Computed values

r2SCAN+rVV10 predicts that (cyclopentadienyl)tris(dimethylamido)zirconium adsorbed on a full inhibitor layer of butanethiol (bound by BuSH + OH* → C4H9S* + H2O; 3.3 per nm²) on amorphous HfO2 with 6.7 OH per nm² (1.19 nm² cell) (remark: not checked against measurements; one patch of a glass that a learned potential made) has an adsorption energy of the intact molecule, negative when bound of -0.81 eV.

transition-state theory on optB88-vdW//r2SCAN+rVV10 gives the reaction RuCpEt(CO)2 → Ru(C5H5)Et(CO)* + CO* (RuCpEt(CO)2 = dicarbonyl(cyclopentadienyl)(ethyl)ruthenium) at a full inhibitor layer of acetic acid (bound by AcOH → C2H3O2* + ½ H2; 5.6 per nm²) on pristine TiN(100) (1.78 nm² cell, gas at 10 Pa) (remark: not checked against measurements; a product has no bond to the surface, and might desorb; an unconfirmed saddle; its electronic state is in doubt; the product can fall back, so it assumes a further step that takes 1 s; with estimated vibrations) a common logarithm of the net per-site reaction rate in s⁻¹ at 150 °C, competition from other reactions ignored of -34.8, a common logarithm of the net per-site reaction rate in s⁻¹ at 250 °C, competition from other reactions ignored of -31.3 and a common logarithm of the net per-site reaction rate in s⁻¹ at 350 °C, competition from other reactions ignored of -28.9.

transition-state theory on r2SCAN+rVV10 predicts that tetrakis(dimethylamido)hafnium adsorbed on a full inhibitor layer of dichlorodimethylsilane (bound by SiMe2Cl2 → SiC2H6* + 2 Cl*; 2.0 per nm²), less one molecule per cell, on clean (110) surface of tungsten (1.48 nm² cell, gas at 10 Pa) (remark: not checked against measurements; with estimated vibrations) has a log10 of the equilibrium fractional coverage by the intact molecule at 250 °C, ignoring reactions of -5.5.

transition-state theory on r2SCAN+rVV10 predicts that the reaction O-[C3H9Si]* + Ta(NtBu)(NMe2)3 → O-Ta(NtBu)(NMe2)2* + [C3H9Si]NMe2 (Ta(NtBu)(NMe2)3 = (tert-butylimido)tris(dimethylamido)tantalum) at a full inhibitor layer of (dimethylamino)trimethylsilane (bound by SiMe3(NMe2) + H* → SiC3H9* + C2H7N; 2.8 per nm²) on non-crystalline SiO₂ with 4.1 surface OH groups per square nanometer (1.45 nm² cell, gas at 10 Pa) (remark: not checked against measurements; from a constrained structure, not a true saddle; one patch of a glass that a learned potential made; the slab has a lower form; with estimated vibrations) has a common logarithm of the net per-site reaction rate in s⁻¹ at 150 °C, competition from other reactions ignored of -28.9, a common logarithm of the net per-site reaction rate in s⁻¹ at 250 °C, competition from other reactions ignored of -24.1 and a common logarithm of the net per-site reaction rate in s⁻¹ at 350 °C, competition from other reactions ignored of -20.9.

transition-state theory on r2SCAN+rVV10 gives the reaction MoCl5 → MoCl4* + Cl* at a full inhibitor layer of butylphosphonic acid (bound by BuPO3H2 → PC4H10O3* + ½ H2; 5.2 per nm²), less one molecule per cell, on distorted cubic TaN(100), bare (1.54 nm² cell, gas at 10 Pa) (remark: not checked against measurements; each molecule is taken to wait as the bound ion; from a constrained structure, not a true saddle; the adsorbed precursor is ionized, so this holds only at about one per cell; the ideal slab's distortion is peculiar to this cell; the reference layer relaxed to a lower form; the top may be a constrained point on the way into the layer; with estimated vibrations) an activation energy of the reaction from the adsorbed state, from the local Arrhenius slope at 400 °C of 0.67 eV, a base-10 logarithm of the Arrhenius A factor for reaction from the adsorbed precursor state in s⁻¹ at 400 °C of 10.4, a log10 of the rate constant from the adsorbed state in s⁻¹ at 400 °C of 5.4 and a log10 of the gross forward rate per site in s⁻¹ at 400 °C, not corrected for the reverse reaction of 4.1.

HSE06-D3(BJ)//r2SCAN+rVV10 gives the reaction SiH3Cl → SiH3* + Cl* (opening one of the surface's Si-Ge bonds) on Cl-covered Si₀.₅Ge₀.₅(100)-(2×1) in which both atoms of every dimer carry one Cl each (1.22 nm² cell) (remark: not checked against measurements; one random arrangement of the alloy) an energy of the adsorbed products relative to the separated reactants of 0.98 eV.

r2SCAN+rVV10 predicts that the reaction C5H14NSi* → CH2* + C4H12NSi* at a full inhibitor layer of (dimethylamino)trimethylsilane (bound by SiMe3(NMe2) → SiC5H14N* + ½ H2; 1.9 per nm²) on clean (0001) surface of ruthenium (1.57 nm² cell) (remark: this method missed its lab check on layers' densities and losses; the products may lie far above their lowest places) has a reaction energy excluding product desorption of -0.25 eV.

transition-state theory on rev-vdW-DF2//r2SCAN+rVV10 gives the reaction Hf(NMe2)4 → C8H23HfN4* + H* (by C-H scission; Hf(NMe2)4 = tetrakis(dimethylamido)hafnium) on NiSi(010) without adsorbates, in the Pnma convention that takes b as the shortest axis (1.13 nm² cell, gas at 10 Pa) (remark: this method missed its lab check on sticking probabilities; crowded by its periodic images; the slab has a lower form; with estimated vibrations) an activation energy of the reaction from the adsorbed state, from the local Arrhenius slope at 250 °C of 1.19 eV, a log10 of the rate constant from the adsorbed state in s⁻¹ at 250 °C of 1.0, a log10 of the back-reaction rate constant in s⁻¹ at 250 °C of 9.1 and a lg of the reactive collision probability at the surface at 250 °C of 0.0.